At the r2SCAN meta-GGA level, the F_O–N_O center in cubic yttrium sesquioxide (q = 0) (remark: such values missed their lab check, which had only other elements) shows an initial-state Y 3d core-level binding-energy shift relative to the perfect crystal (single atom 1.8 Å from the defect center, lower value of the 2 inequivalent sites at that distance) of -0.19 eV, an initial-state Y 3d core-level shift (CLS, binding-energy scale) from pristine bulk for one atom in the shell 1.8 Å from the defect center, higher in value of the shell's 2 site classes of -0.12 eV, an initial-state Y 3d BE shift vs. pristine bulk (one atom, 3.2 Å from defect center) of 0.23 eV, an initial-state Y 3d core-level binding-energy shift relative to the perfect crystal (single atom 3.3 Å from the defect center, lower value of the 2 inequivalent sites at that distance) of -0.40 eV, an initial-state Y 3d core-level shift (CLS, binding-energy scale) from pristine bulk for one atom in the shell 3.3 Å from the defect center, higher in value of the shell's 2 site classes of 0.26 eV and an initial-state Y 3d BE shift vs. pristine bulk (one atom, 3.4 Å from defect center) of -0.35 eV.